1. SrLa2ZrO6 in R3, Ta substituting for Zr, 1 in 4: MS1 (remark: doubtful: it includes the strain energy of another functional's geometry) substitution energy E_sub 3.34 eV
2. Zn4AgBa2Ge3 in P-4m2, In_Ag, 1 in 4: HSE06 substitution energy E_sub -0.37 eV